Computed values

* alpha-aluminum oxide, lanthanum-carbon pair (La_Al–C_Al), charge +2, spin 1/2, about C1 symmetry, nucleus: Al with 5 O at 1.79 to 1.97 Å, 2.69 Å from the atom with the most spin: HSE06 (remark: the isotropic part lacks core polarization) isotropic hyperfine parameter a for ²⁷Al -11.5 MHz, ²⁷Al dipolar hyperfine coupling b (A_∥ = a_iso + 2b) 0.70 MHz